Simulation summary

## inverse spinel dizinc stannate (P4122), carbon atom occupying a tin lattice site
hybrid DFT (HSE06) results
remark: this charge state isn't settled
distance from the C atom to its nearest neighbour, O (charge +4): 1.27 Å
displacement of the C atom from the lattice site (charge +4): 1.32 Å
distance from the C atom to its nearest neighbour, O (charge +2): 1.27 Å
displacement of the C atom from the lattice site (charge +2): 1.15 Å
distance from the C atom to its nearest neighbour, O (charge +1): 1.28 Å
displacement of the C atom from the lattice site (charge +1): 1.19 Å